NdPd3S4 (Pm-3n), neutral H interstitial, 32-atom cell by DFT (PBEsol) → largest displacement magnitude among host-lattice atoms 0.053 Å
TiV2N (P4/nmm, tetragonal), Hf-for-Ti substitution, sublattice concentration 1/8 by hybrid DFT (HSE06) → average DOS within approximately ±0.4 eV of the Fermi level 0.544 states/eV per atom
gamma-Si3N4, Rh-for-Si substitution (4-fold site), x_Rh = 4.17% by DFT (r2SCAN) → calculated largest energy gap near the Fermi level 1.998 eV, calculated energy gap between occupied and unoccupied states 0.000 eV; vs experiment: undoped Si3N4 (γ, spinel, Fd-3m): band gap 5.05 eV (direct)
Sc4RhAg3 (P4/mmm, tetragonal) by r2SCAN+rVV10 → calculated band-gap energy 0.00 eV
Ru5Pt2 (Immm), (010) surface, 5.7 Å film by DFT (r2SCAN) → calculated band-gap energy 0.00 eV
MgAl2O4 (Cmcm, orthorhombic), Hg-for-Al substitution, sublattice concentration 1/12 by DFT-LDA → total spin magnetic moment of the cell 1 Bohr magnetons, maximum atom-resolved spin moment 0.248 Bohr magnetons
ScPtSn (P-62m, hexagonal) by hybrid DFT (HSE06) → average DOS within approximately ±0.4 eV of the Fermi level 0.220 states/eV per atom
Cr3C2 (Cmcm), (110) surface, 10.7 Å film by SevenNet-0 (machine-learned potential) → surface formation energy 2.58 J/m2
NaC4N3 (P-1, triclinic), O-for-N substitution (site 1 of 3), sublattice concentration 1/18 by hybrid DFT (HSE06) → lattice constant a 3.831 Å, b lattice parameter 7.798 Å, cell length c 9.250 Å, average nearest-neighbor distance at the doped site 1.196 Å, change in cell volume per atom 0.074 %
MgCuP (P6_3mc, hexagonal), (10-10) face, thickness t = 3.4 Å by r2SCAN+rVV10 (remark: doubtful) → work function Φ 4.07 eV
ScRh6As4 (P-6m2, hexagonal) by MS1 → average DOS within approximately ±0.4 eV of the Fermi level 0.516 states/eV per atom
Co2Pd2Ni5 (C2/m, monoclinic) by EAM (force field) → V/N 12.0 A^3/atom
GeBi2S2Te2 (R3m, rhombohedral), two-dimensional crystal, 1-layer-thick film by DFT-LDA (remark: doubtful) → electron affinity χ 4.20 eV
MgCd3ZnTe5 (R3m, rhombohedral) by DFT-LDA → calculated Eg (direct) 0.765 eV
LaPtGe3 (P2/m, monoclinic), (110) face, thickness t = 12.0 Å by DFT (r2SCAN) → work function Φ 3.73 eV
Sc3Pt3CuGe2 (P31m, trigonal), Zr-for-Sc substitution, sublattice concentration 1/9 by r2SCAN+SOC → average DOS within approximately ±0.4 eV of the Fermi level 0.505 states/eV per atom
Pd5Al3 (Pbam, orthorhombic), Sn-for-Pd substitution (next to 6 Al and 7 Pd), sublattice concentration 1/20 by r2SCAN+SOC → average DOS within approximately ±0.4 eV of the Fermi level 0.326 states/eV per atom
Pd3CuZn (Cmcm, orthorhombic) by hybrid DFT (HSE06) → calculated band-gap energy 0.00 eV
SrSnS2 (Pmn2_1, orthorhombic), (100) face, thickness t = 4.1 Å by DFT (PBEsol) → ionization energy 4.49 eV
NbAu2 (P6/mmm, hexagonal) by r2SCAN+rVV10 → average DOS within approximately ±0.4 eV of the Fermi level 0.336 states/eV per atom
In5N2As2Sb (R3m, rhombohedral), (11-20) face, thickness t = 4.0 Å by DFT (r2SCAN) → electron affinity χ 3.74 eV
MgTaRh2 (I4/mmm, tetragonal), (100) face, thickness t = 6.3 Å by rev-vdW-DF2 → work function Φ 4.66 eV
TaCo4Al5 (P4/mmm, tetragonal), (110) face, thickness t = 8.0 Å by DFT (PBEsol) → work function Φ 4.73 eV
SrCa2Pt9 (R-3m), Zr substituting for Sr, 1 in 4 by DFT (PBEsol) → average DOS within approximately ±0.4 eV of the Fermi level 0.609 states/eV per atom